First-principles data

Ge2Si7C (R3m) was studied in SCAN+rVV10, where its density of states within about 0.2 eV of the Fermi energy equals 0.044 states/eV per atom. Within r2SCAN+rVV10, the (100) surface of Sc2MnRh3 (Cmmm) (4.4 Å film) is found to have a density of states within about 0.2 eV of the Fermi energy of 0.486 states/eV per atom, an electron spin polarization in an energy window around E_F of -6.86 % and a largest local magnetic moment (spin contribution) of 4.254 Bohr magnetons.